Simulation summary

When AgAl7 (P4/mmm) is calculated with HSE06 hybrid DFT, the enthalpy of formation is 0.0 eV per atom.